Calculations on the lanthanum nickel germanide LaNi2Ge [R-3m] with PBEsol yield an electrical resistivity at 300 K of 21.0 μΩ·cm.

With HSE06, we obtain for ordered AlAs0.5Sb0.5 [P3m1] (under biaxial strain of -1.2% in the (10-10) plane) a computed minimum direct band gap of 0.848 eV.

With MEAM (force field), we obtain for CrMn2Ni intermetallic [P4/mmm] (+1.5% [100] uniaxial strain) a V/N of 12.0 A^3/atom.

Calculations on the vanadium oxide V2O [P-3m1] with LDA yield a near-Fermi-level density of states (DOS, window half-width ≈ 0.2 eV) of 0.678 states/eV per atom and an avg. Fermi velocity vF of 2.599 10⁵ m/s.

With r2SCAN, we obtain for In5As3SO2 [Pmm2] (-0.8% [100] uniaxial strain) a cell length a of 3.935 angstrom, a cell parameter along the b axis of 12.54 angstrom, a lattice constant c of 5.842 angstrom, a density of 4.973 g cm⁻³, an average distance from each atom to its closest neighbor of 2.319 angstrom and a minimum first-shell distance around As of 2.572 angstrom.

Calculations on the vanadium gallium nitride V2GaN [R-3m] with r2SCAN yield a product of resistivity and electron mean free path in the ab plane of 7.442 10⁻¹⁶ Ω m² and a (ρλ)_c of 6.780 10⁻¹⁶ Ω m².

Calculations on the barium silver arsenide BaAg2As2 [P4/mmm] with HSE06 yield a near-Fermi-level density of states (DOS, window half-width ≈ 0.2 eV) of 0.268 states/eV per atom.

Calculations on YSeO3F [P21/m] (-0.75% [100] uniaxial strain) with HSE06 yield a computed band gap of 5.53 eV.

Calculations on the zirconium vanadium phosphide Zr3VP4 [P3m1] with PBEsol yield a near-Fermi-level density of states (DOS, window half-width ≈ 0.2 eV) of 0.597 states/eV per atom, a shear modulus (VRH average) of 88.83 GPa, an E_VRH of 223.1 GPa, a C11 of 230.0 GPa, a C12 of 104.7 GPa and a C13 of 109.1 GPa.

Calculations on TaSi5C6 [P3m1] with GFN1-xTB (tight binding) yield a near-Fermi-level density of states (DOS, window half-width ≈ 0.4 eV) of 0.242 states/eV per atom.

With PBEsol, we obtain for Sr3Zn3BiAs2H3 [R3] a bulk modulus of 51 GPa.

Calculations on Hf4N4At3Br [Fmm2] with optB88-vdW yield a computed minimum direct band gap of 1.211 eV.

With PBEsol, we obtain for Y2CuGa intermetallic [P4/mmm] a formation energy of -0.43 eV per atom.

Calculations on LaYSeP [R3m] with PBEsol (remark: without LO-TO splitting) yield an ω_max(Γ) of 289 cm^-1.

Calculations on Ti5Cr [P4/mmm] with WC yield a computed band gap of 0.00 eV.

With rMS-RPBEl, we obtain for the tungsten silicide W3Si2 [P4/mbm] a near-Fermi-level density of states (DOS, window half-width ≈ 0.2 eV) of 0.481 states/eV per atom.